VCr4SiC (space group Cmc21) / PBE / formation energy per atom -0.2 eV atom⁻¹
Na3AgH4O4 (space group Cm), -0.75% uniaxial deformation along [010] / PBEsol / electron band mass 0.41 m_0